DFT results

The band of the C-H stretch of CH bonded to two C and Hf (5 modes per cell) at the reacting site before the step O-H* + (O)2Hf(C5H5)(NMe2)* → (O)3Hf(C5H5)* + HNMe2 (earlier: HfCp(NMe2)3 binds at O-H and loses NMe2 as HNMe2, then the grafted group loses NMe2 as HNMe2 to another O-H) on amorphous SiO$_{2}$ with a surface OH density of 4.1 nm⁻² (1.5 nm² cell) was studied in DFT-PBEsol (remark: not checked against measurements; one small patch, and a learned potential made the glass), where its out-of-plane IR intensity per cell equals 0.4 km/mol.